First-principles data

[r2SCAN on r2SCAN+rVV10 geometries] clean (111) surface of rhodium, surface Rh atom (bonded to 9 Rh, and to N of the adsorbate; 0.1 Å above the adsorbate-free surface's top heavy atom) beside reacted SiH(NMe2)3 (split into C6H18N3Si (on Rh) and H (on Rh)), coverage 1.01 × 10¹⁴ cm⁻² (remark: other products may be lower): Bader charge of Rh (ground state) = 0.08 e, Bader charge of Rh (with the core hole, counting its charge) = -0.04 e
[r2SCAN+rVV10] Ir(111) with 1.0 Cl/nm² on the terrace, etch step *IrCl2 + *Cl → IrCl3(g) (the Ir is an adatom, and takes Cl from the terrace), cell area 1.02 nm² (remark: a structure isn't fully relaxed; other bonds change too): zero-point correction to the activation barrier (from the start of the path) = -0.01 eV
[RPBE//rev-vdW-DF2] CH3CH2O on F-precovered Mo(110) (10.7 F/nm²), A = 1.12 nm² (remark: the same calculation in rev-vdW-DF2 missed its lab check on clean surfaces; the layer has a lower arrangement that the search missed): formation energy (against CH4(g), H2O(g) and H2(g)) = 1.15 eV, change in adsorption energy from the clean surface (positive if weaker) = 0.18 eV
[LAK on r2SCAN geometries] a-InGaZnO4 at a low density of 5.53 g/cm³, O atom (bonded to 1 In, 1 Ga and 1 Zn; 2.82 Å from the defect) at an O vacancy holding two H (charge 0; as two H on metals; the missing O was bonded to 1 In and 2 Ga; nearest metals Ga at 1.6 Å, In at 2.2 Å, Ga at 2.5 Å, Zn at 2.9 Å and Ga at 3.6 Å) (remark: such values missed their lab check; a learned potential made the glass): quadrupole coupling C_Q of ¹⁷O = -4.20 MHz
[rev-vdW-DF2] atomic O adsorbed on Al-terminated γ-TiAl(110), A = 1.37 nm² (remark: the surface itself rearranges; lies above a mixture of thinner and denser layers in rev-vdW-DF2): work function (13.1 per nm²) = 4.92 eV, mean Bader charge per adsorbate (13.1 per nm²) = -1.58 e, work function (15.3 per nm²) = 5.17 eV, work function (17.5 per nm²) = 5.02 eV, mean Bader charge per adsorbate (17.5 per nm²) = -1.58 e
[scalar-relativistic LDA] an isolated pair of neutral V and Te atoms, lowest electronic state found, relative to the separate atoms (remark: not checked against measurements): interaction energy (0.3 Å apart) = 7694.0 eV, interaction energy (0.35 Å apart) = 5190.1 eV, interaction energy (0.4 Å apart) = 3641.2 eV, interaction energy (0.45 Å apart) = 2642.1 eV, interaction energy (0.5 Å apart) = 1949.9 eV, interaction energy (0.6 Å apart) = 1064.9 eV
[r2SCAN on r2SCAN+rVV10 geometries] hydroxylated m-HfO2(-111) with terminal and bridging OH coverages of 2.3 and 2.3 nm⁻², N atom (in C4H12HfN2; bonded to 2 C and Hf, and to Hf of the surface) of the adsorbed product of the step O-H* + O-Hf(NMe2)3* → (O)2Hf(NMe2)2* + HNMe2 (earlier: Hf(NMe2)4 binds at O-H and loses NMe2 as HNMe2), coverage 0.76 × 10¹⁴ cm⁻² (remark: the product may have lower forms): Bader charge of N (ground state) = -1.29 e, Bader charge of N (with the core hole, counting its charge) = -1.21 e, adsorbate's gain of Bader electrons with the core hole (which overstates the charge transfer) = 0.25
[DD-PBE0 on HSE06 geometries] alpha-quartz SiO2 (space group P3221), C on O's site, charge +1, spin 1/2, about C1 symmetry, nucleus: Si with 3 O at 1.58 to 1.86 Å and 1 C at 1.84 Å, part of the defect, 1.84 Å from the atom with the most spin (remark: this charge is never the stable one; the isotropic part lacks core polarization): isotropic ²⁹Si hyperfine coupling a = 64.4 MHz, axial ²⁹Si hyperfine coupling b (A∥ = a + 2b) = -3.04 MHz
[r²SCAN] hafnon (HfSiO4), H_i-P_Si, minimum-energy configuration at every charge state (remark: not checked against measurements): lowest principal value of the elastic dipole (positive if it expands the crystal) (charge -2, Fermi level at the valence band top) = 3.1 eV, middle principal value of the elastic dipole (positive if it expands the crystal) (charge -2, Fermi level at the valence band top) = 8.9 eV, highest principal value of the elastic dipole (positive if it expands the crystal) (charge -2, Fermi level at the valence band top) = 25.0 eV
[ωB97M-V//ωB97X-D3(BJ)] reaction SiH2Br2⁺(g) → SiH2Br⁺(g) + Br(g) (remark: not checked against measurements): dissociation energy at 0 K = 1.29 eV
[ωB97M-V/C-PCM//B3LYP-D4] hydrolytic cleavage of the Si–H bond in SiH(SiH3)2-H (a cluster representing silicon) in liquid water, 1 further explicit water, in pure water, direct path with no adduct (remark: this method missed its lab check; the change with temperature is unreliable): log10 of the Eyring rate per bond in s⁻¹ (80 °C, in pure water) = -13.0, log10 of the Eyring rate per bond in s⁻¹ (160 °C, in pure water) = -9.6
[rev-vdW-DF2//PBE0-D3(BJ)] gas-phase reaction Hf(CH3)2Cp2 → Hf(CH2)Cp2 + CH4 (remark: not checked against measurements): reaction enthalpy at 298 K = 159.6 kJ/mol
[r2SCAN+rVV10] wurtzite GaN with La on 16.7% of the cation sites, (0001) film at +1% biaxial strain, one quasi-random Ga40La8N48 cell, lowest unconstrained path found for polarization reversal in 48 formula units: volume per cation site (at the transition state) = 26.27 Å³, c/a ratio (at the transition state) = 1.619, calculated band gap (at the transition state) = 1.5 eV
[ωB97M-V/C-PCM//B3LYP-D4] HCl + SiF3(OSiH3) → SiF3Cl + SiH3(OH) (in water), 1 mol dm⁻³ in pure water, undissociated forms, no explicit solvent (remark: checked against only a few measurements): Gibbs energy of reaction at 25 °C = 39.3 kJ/mol
[rev-vdW-DF2] single W_ad on Si(110) with all top-layer Si atoms singly H-terminated, reactive adsorption included (remark: the same calculation in r2SCAN+rVV10 missed its lab check; it reacts with the surface, and a lower structure may well be missing): binding energy against the free atom (positive if bound) = 5.37 eV
[RPBE] the Σ25 (430)[001] symmetric tilt grain boundary in rock-salt ZrN (remark: not checked against measurements; may depend on the cell's size): grain boundary energy = 1.607 J/m²
[r²SCAN] cubic Pd (space group No. 225), intrinsic stacking fault on (111), ε_xx = ε_yy = −2%, with x and y in the plane (remark: rough): expansion normal to the fault = 0.04 Å
[GGA-PBEsol] wurtzite-structure AlN with 16.7% of its cation sites occupied by Y, Al40Y8N48 SQS (one configuration), (0001) film strained biaxially by +2%, homogeneous +P to -P or reverse switching through the layered hexagonal structure (remark: not checked against measurements): switching barrier = 235.0 meV per formula unit, energy of the reversed state relative to the start, with the dopants left in place = 2.6 meV per formula unit
[ωB97M-V//ωB97X-D3(BJ)] the gas-phase dissociation SnF4(NCMe)⁻ (in loosely held pieces) → SnF3(NCMe) + F⁻, NCMe: acetonitrile (remark: not checked against measurements): dissociation energy at 0 K = 3.69 eV
[r²SCAN] Ta2NiS5 (space group Cmcm), r2SCAN structure, axes a < b < c (remark: without dispersion, so weakly bound layers or chains may lie too far apart; its Fermi surface is small, so slight doping could change this greatly; it has a gap, or nearly one, in some functional, so may be no metal): ballistic conductance per area (across the (111) plane) = 0.0352 ×10¹⁵ S/m²
[scalar-relativistic CCSD(T)] two-atom system of uncharged Ag and Cs in free space, state: lowest found, energy reference: free atoms (remark: not checked against measurements): interaction energy (0.45 Å apart) = 4757.2 eV, interaction energy (0.5 Å apart) = 3526.4 eV, interaction energy (0.6 Å apart) = 1993.4 eV, interaction energy (0.7 Å apart) = 1165.7 eV, interaction energy (0.8 Å apart) = 728.4 eV, interaction energy (0.9 Å apart) = 463.8 eV
[transition-state theory with Eckart tunneling on ωB97M-V//ωB97X-D3(BJ)] the gas-phase protolysis NbCl5 + (CH3)2NNH2 → Nb(CH3N(CH3)NH)Cl4 + HCl (remark: this method missed its lab check on rates; overstated, as the saddle lies below the reactants): log10 of the reaction probability per collision (100 °C, high-pressure limit) = -4.0, log10 of the reaction probability per collision (200 °C, high-pressure limit) = -4.4, log10 of the reaction probability per collision (300 °C, high-pressure limit) = -4.7, log10 of the reaction probability per collision (400 °C, high-pressure limit) = -4.8
[RPBE-D3//r2SCAN+rVV10] CoCp2 adsorbed on bare α-Al2O3(0001), coverage 0.73 per nm², intact (remark: not checked against measurements; partly dissociated, with a bond stretched by over 18%; a dense layer's value rather than a lone molecule's): adsorption energy (negative if bound) = -1.11 eV
[LAK on r2SCAN geometries] Ga-Zn-O in the amorphous phase (Ga:Zn at. ratio 1:2), Ga atom (bonded to 4 O; 2.88 Å from the defect) at interstitial H (charge -1; as H on metal; nearest metals Ga at 1.6 Å, Zn at 1.8 Å, Zn at 2.8 Å, Ga at 2.9 Å and Ga at 2.9 Å) (remark: such values missed their lab check; a learned potential made the glass; usually not the lowest form at this charge; the sign means little, as η is near 1): quadrupole coupling C_Q of ⁷¹Ga = -10.8 MHz